Calculated properties

According to DFT-r2SCAN, Fe3Au2Al2 in I4/mmm, tetragonal has a volume per atom of 13.9 Å³/atom.
At the DFT-r2SCAN level, half-Heusler ScNiSb shows a volume per atom of 18.7 Å³/atom.
At the DFT-HSE06 level, LiCdInI3Br in Pnma shows a theoretical minimum direct energy gap of 2.71 eV and a theoretical electronic band gap Eg with SOC included of 2.50 eV.
At the DFT-r2SCAN level, the (0001) face of ordered Hf2IrPdSnSb0.5As0.5 in R3m, rhombohedral (remark: may be polar) shows a surface energy of 1.79 J/m^2.